Cd3Tl2Cl8 [R-3m] by r2SCAN+rVV10 → formation energy -1.35 eV per atom
SnS–SnSe alloy (30% SnSe) doped with Na to 10^18.4 cm⁻³ and grown at 300 °C at anion share 1 by HSE (33% exact exchange) → acceptor level measured from the valence-band edge 0.00188 eV
TaRhSr2O6 [C2/m] by DFT (r2SCAN) → net magnetization 0.00 Bohr magnetons per atom
Si: silicon with 1 Li and 1 H added, and 1 Si removed, in charge state −2, structure 8063da by PBEsol → ΔE vs. initial structure -0.55 eV